DFT results

At the SG4 level, Co2Ni2PtAl5 in P2/m shows a near-Fermi-level density of states (DOS, window half-width ≈ 0.2 eV) of 0.561 states/eV per atom.
According to SCAN, LaPt2Al2 in P4/nmm has a near-Fermi-level density of states (DOS, window half-width ≈ 0.2 eV) of 0.749 states/eV per atom.